First-principles data

compound & space group & system & functional & result \\
\hline
GeSi5N8 & I-4 & +1.5% uniaxial strain along [110] & GFN1-xTB (tight binding) & calculated band gap 3.64 eV \\
tetragonal CNNbZr & P4/mmm, no. 123 & - & MS2 & formation energy -1.03 eV per atom \\
orthorhombic Ge$_{2}$NiPd & Pmn2$_{1}$, no. 31 & +2.4% uniaxial strain along [010], other dimensions held & PBEsol & mean density of states in a window of roughly ±0.2 eV centred on E$_{F}$ 0.317 states/eV per atom; uniaxial normal stress (compression negative) 4.616 GPa \\
Li2TaNbO6 & R3 & -4.5% uniaxial strain along [11-20] & PBEsol & average volume per atom 10.3 Å³ per atom \\